crystal & symmetry & case & functional & remark & result \\
\hline
Cl8Hg2NiTl2 & C2/m, monoclinic & - & r2SCAN+U+rVV10 & - & centroid of the occupied Ni 3d PDOS (E_VBM = 0) -3.45 eV; 3p-projected electron count per Cl site in the occupied bands 5.5; centroid of the occupied Cl 3p PDOS (E_VBM = 0) -2.10 eV \\
AgInO8W2 & P2/c, monoclinic & oxygen-site fluorine, Wyckoff position 4g (0.37, 0.4, 0.45), chemical potential limit giving the lowest defect formation energy & r2SCAN with HSE06 band edges & further charges may be stable & defect formation energy with E_F halfway between the VBM and CBM 0.78 eV \\
AgPSr & P6_3/mmc, hexagonal & - & GW (G0W0 from r2SCAN) & - & calculated E_g^dir 0.95 eV; calculated band gap in the presence of spin-orbit coupling 0.94 eV; calculated spin-orbit-corrected direct band-gap energy 0.94 eV \\
SrPtBi & Pnma & - & r2SCAN+rVV10 & - & V_zz(Pt) 7.43 ×10²¹ V/m²; Pt-site field-gradient asymmetry parameter 0.48 \\
Co3RuSc2 & P6_3/mmc, hexagonal & - & r2SCAN with spin–orbit coupling & - & orbital moment per Sc atom (M ∥ c) -0.011 Bohr magnetons; orbital moment per Ru atom (M ∥ c) 0.052 Bohr magnetons; μ_orb of Sc (spins ∥ a) -0.012 Bohr magnetons \\
beta-GeS2 & P21/c & Sm on Ge's site, site 4e at 0.17 0.69 0.78, in the growth that favours it most & r2SCAN+rVV10 with HSE06 band edges & - & defect formation energy ΔH_D,q (q = +3, E_F = E_V) 0.50 eV \\
In3IrNi2Y3 & P-62m, hexagonal & - & DFT (r2SCAN) & - & V_zz(Ir) 13.1 ×10²¹ V/m²; Ir-site field-gradient asymmetry parameter 0.00; size of the Ir NMR quadrupolar coupling C_Q 257 MHz; frequency of the uppermost Ir NQR line 129 MHz; In-site field-gradient asymmetry parameter 0.05 \\
Sb2Te5 & C2/m, monoclinic & n-type carriers & r2SCAN with spin–orbit coupling & The undoped crystal's own electrons and holes change the coefficient by 10 μV/K or more up to 10¹⁹ per cm³ at 600 K and up to 10¹⁹ at 900 K, and the second set's often at heavier doping and lower temperature too. Those values hang on the gap, and on giving electrons and holes the same relaxation time. r2SCAN usually makes a gap too narrow. HSE06 gives these bands a gap of 0.49 eV & (PF/τ)_max (600 K) 30 ×10¹⁰ W/(m K² s); (PF/τ)_max (900 K) 51 ×10¹⁰ W/(m K² s) \\
ζ-Cu10Sn3 & P6_3/m, hexagonal & - & DFT (r2SCAN) & - & lowest plasmon frequency 13.70 eV \\
Fe2Pd5Au2 & C2/m & - & r2SCAN with spin–orbit coupling & - & m_orb(Fe) for M ∥ b 0.053 Bohr magnetons; m_orb(Fe) for M ∥ [1 0 −0.87] 0.054 Bohr magnetons \\
F6InMg & Fm-3m, cubic & - & hybrid DFT (HSE06) & - & maximum absolute local magnetic moment on F (atomic-sphere integration) 0.17 Bohr magnetons \\
AgAu2Pt & P4/mmm, tetragonal & Au-197 Moessbauer spectrometry & DFT (r2SCAN) & - & nuclear quadrupole splitting of Au 0.13 mm/s; V_zz(Au) 1.26 ×10²¹ V/m²; Au-site field-gradient asymmetry parameter 0.00 \\
ClLaTe & P4/nmm, tetragonal & - & HSE06 with spin–orbit coupling & - & undoped electrical conductivity over relaxation time at 600 K 0.00067 ×10¹⁸ per Ω m s; undoped electrical conductivity over relaxation time at 900 K 0.022 ×10¹⁸ per Ω m s \\
As3Ca3Ga & Pnma, orthorhombic & - & r2SCAN with spin–orbit coupling & The undoped crystal's own electrons and holes change the coefficient by 10 μV/K or more up to 10¹⁹ per cm³ at 900 K, and the second set's often at heavier doping and lower temperature too. Those values hang on the gap, and on giving electrons and holes the same relaxation time. r2SCAN usually makes a gap too narrow. HSE06 gives these bands a gap of 0.95 eV & S (undoped, τ ∝ 1/DOS, 300 K) 418 μV/K; S (undoped, τ ∝ 1/DOS, 600 K) 8 μV/K \\
Bi2Te3/MoSi2N4 heterobilayer & - & - & r2SCAN+rVV10 with HSE06 band edges & - & conduction band offset (Bi2Te3 relative to MoSi2N4) -1.512 eV \\
AuIrTe2 & R-3m, rhombohedral & - & r2SCAN+rVV10 & - & size of the Ir NMR quadrupolar coupling C_Q 323 MHz; frequency of the uppermost Ir NQR line 161 MHz \\